Computed values

With rev-vdW-DF2, we obtain for a sheet of CrAsSe4 (P2/m) (1 layer) a mean distance to the nearest neighbour of 2.493 Å, a height between the outermost atoms of 3.012 Å, a lattice constant a of 3.454 Å and a lattice constant b of 6.406 Å.